Simulation summary

Sr<sub>4</sub>Zn<sub>2</sub>GaSi<sub>5</sub> (space group P-6m2, No. 187) / DFT-r2SCAN / interband ε2 (0.5 eV): 17 / interband ε2 (0.75 eV): 8.0 / interband ε2 (1 eV): 8.5 / interband ε2 (1.25 eV): 14 / interband ε2 (1.5 eV): 10 / interband ε2 (2 eV): 8.6
Ca2Rh3AlSi4 (space group P-4m2) / DFT-r2SCAN / nearest neighbours (Rh–Si): 2.39 Å / nearest neighbours (Al–Si): 2.51 Å / nearest neighbours (Ca–Si): 3.08 Å